PBE+D3(BJ) predicts that an atomically thin sheet of tin tantalum vanadium sulfide (SnTaVS$_6$) (space group P312) (1 layer) has a DOS near E$_F$ (about ±0.2 eV) of 0.626 states/eV per atom, a spin polarisation of the electronic states near the Fermi level of 62.25 % and a max. atomic spin moment m$_s$ of 1.284 μB.
r²SCAN predicts that a slab cut parallel to the (11$\bar{2}$0) plane of intermetallic ThCd$_2$ (about 8 Å thick, with La for the outermost Th) (remark: doubtful) has a DOS near E$_F$ (about ±0.2 eV) of 0.837 states/eV per atom.
PBE+D3(BJ) predicts that InGaO2 (space group P3m1) (remark: doubtful) has a DOS near E$_F$ (about ±0.2 eV) of 0.117 states/eV per atom.
PBE predicts that a (001) film of VO2 (about 7 Å thick) has a DOS near E$_F$ (about ±0.2 eV) of 0.453 states/eV per atom, a spin polarisation of the electronic states near the Fermi level of 95.19 % and a max. atomic spin moment m$_s$ of 0.742 μB.